HSE06 hybrid DFT gives substitutional Zr on the Si site paired with substitutional C on the Si site in low quartz (SiO2) (remark: C_Si–Zr_Si(-2) has rearranged away from the named sites; the host may rearrange around C_Si–Zr_Si(-2)) a (-/2-) double acceptor level above the valence band of 6.76 eV and a (-/2-) double acceptor level below the conduction band of 1.03 eV.
r2SCAN with HSE06 band edges predicts that substitutional Mg on the Al site in titanite-type TaAlCaO5 has a ZPL of the conduction-band-to-defect transition (initial charge state 0) of 4.33 eV, a Franck–Condon relaxation energy on electron trapping by the 0 charge state of 1.61 eV, a mean phonon energy of the q → q − 1 electron-capture transition with q = 0 of 52 meV, a lower bound on the Huang–Rhys factor S for electron capture in charge state 0 of 30.6, a classical CC-diagram barrier to nonradiative electron trapping by a defect of charge 0 of 1.15 eV and a peak emission energy E_em for electron capture at charge 0 (if radiative) of 2.72 eV.
r2SCAN meta-GGA predicts that the (0001) surface of Ba7Al13 (P-3m1) (ending in Ba over Al) has a work function of 2.00 eV.
r2SCAN meta-GGA predicts that BaSrO4(001) (C2/m) (SrO2 termination above O, from the bulk band edges) has an electron affinity χ of 0.14 eV.